crystal & symmetry & theory & result & experiment \\
\hline
Ac2MnO4 & P42/ncm & r²SCAN+U & density 8.62 g/cm³; energy above competing phases 36 meV/atom & - \\
BaLaScZrO6 & C2/m & r2SCAN & density 6.02 g/cm³; energy above competing phases 35 meV/atom; cohesive energy 6.95 eV/atom & - \\
Mg$_6$Si$_4$C$_4$O$_7$ & P-3m1 & PBEsol & density 3.39 g/cm³; energy above competing phases 34 meV/atom & - \\
lanthanum chromite & R-3c & r²SCAN+U & density 6.75 g/cm³; energy above competing phases -125 meV/atom & LaCrO3 (perovskite, Pnma): density = 6.74 g/cm³ \\
Zr$_5$Al$_3$C & P6$_3$/mcm & r2SCAN & density 5.41 g/cm³; energy above competing phases 61 meV/atom; cohesive energy 5.77 eV/atom; states at Fermi level 0.67 per eV per atom & - \\
tetragonal Al$_4$LaNaSi$_4$ & No. 123 & r2SCAN & density 3.30 g/cm³; energy above competing phases 57 meV/atom; cohesive energy 4.03 eV/atom; states at Fermi level 0.21 per eV per atom & - \\
KCdAs & Pbca & r2SCAN & density 4.22 g/cm³; energy above competing phases 79 meV/atom; cohesive energy 2.08 eV/atom & - \\
Ba$_{16}$ScGa$_7$Nb$_8$O$_{48}$ & Fm-3m & r2SCAN & density 6.66 g/cm³; energy above competing phases 1 meV/atom; cohesive energy 6.06 eV/atom & - \\
CdSe2 & Pnnm & r²SCAN+rVV10 & density 5.97 g/cm³; cohesive energy 2.67 eV/atom & - \\
ordered Ta$_{0.5}$Nb$_{2.5}$Sn & P4$_2$/mcm & r2SCAN & density 9.84 g/cm³; energy above competing phases -1 meV/atom; cohesive energy 6.04 eV/atom; states at Fermi level 1.16 per eV per atom & - \\
NdAg3As & P4/nmm, #129 & r2SCAN & density 8.62 g/cm³; energy above competing phases 174 meV/atom; states at Fermi level 0.48 per eV per atom & - \\
GaGeSbO6 & P42nm & r2SCAN & density 6.49 g/cm³; energy above competing phases -2 meV/atom; cohesive energy 4.73 eV/atom & - \\
MgS & P63mc & r2SCAN & density 2.06 g/cm³; energy above competing phases 27 meV/atom; cohesive energy 3.98 eV/atom & MgS (Fm-3m): cohesive energy = 185 kcal/mol, or 4.01 eV per atom (six-coordinate structure); MgS (cubic, Fm-3m): density = 2.68 g/cm³ (theoretical density) \\
silicon phosphide & P-62c & r²SCAN+rVV10 & density 2.30 g/cm³; energy above competing phases 11 meV/atom; cohesive energy 4.34 eV/atom & SiP (Cmc21): density = 2.4 g/cm³ (powder) \\
Mg$_3$B$_2$O$_2$ & R-3m & r²SCAN+rVV10 & density 3.19 g/cm³; energy above competing phases 64 meV/atom; cohesive energy 5.14 eV/atom; states at Fermi level 0.09 per eV per atom & - \\
Li$_2$Pd & P6/mmm & r2SCAN & density 4.82 g/cm³; energy above competing phases -23 meV/atom; cohesive energy 2.76 eV/atom; states at Fermi level 0.23 per eV per atom & - \\